Q: What does rev-vdW-DF2 give for Rh(C$_2$H$_5$)(CO)$_2$* + H* → Rh(CO)$_2$* + C$_2$H$_6$* on Rh(111)?
A: The r(Rh···C) of the scissile bond in the transition structure is 2.27 angstrom, the d(C–H) at the transition state for the incipient bond is 1.53 angstrom, the ν$_{imag}$ of the transition state (magnitude, slab frozen) is 922 cm-1, the Bader charge on the adsorbate in the transition state (net) is -0.06 e and the ZPVE correction to the forward barrier height is -0.02 eV.

Q: What does rev-vdW-DF2 give for the reaction Rh(C2H4)2(Cp)* → Rh(C2H4)2* + (Cp)* on Si-terminated MnP-type RhSi(011) (axes b < a < c) (remark: DFT didn't follow the whole path; the saddle is mainly another motion than the bond's breaking)?
A: The r(Rh···C) of the scissile bond in the transition structure is 2.14 angstrom, the ν$_{imag}$ of the transition state (magnitude, slab frozen) is 23 cm-1, the Bader charge on the adsorbate in the transition state (net) is 0.00 e and the ZPVE correction to the forward barrier height is -0.07 eV.

Q: What does rev-vdW-DF2 give for Rh(C$_2$H$_4$)(CO)$_2$* → Rh(CO)$_2$* + C$_2$H$_4$* on Al/Rh-terminated RhAl(110)?
A: The r(Rh···C) of the scissile bond in the transition structure is 3.15 angstrom, the ν$_{imag}$ of the transition state (magnitude, slab frozen) is 34 cm-1, the Bader charge on the adsorbate in the transition state (net) is -1.17 e and the ZPVE correction to the forward barrier height is -0.07 eV.